First-principles data

According to HSE06, PtAgNaCl6 [P312, #149] has a formation energy of -0.9 eV per atom. According to r2SCAN, Ga4CaBaO8 [Imm2, #44] (pressurized to 10 GPa) has a lowest optical phonon frequency at Γ (imaginary shown as negative) of 104.7 cm^-1, an average ε∞ of 3.384 and a mean long-wavelength refractive index of 1.839.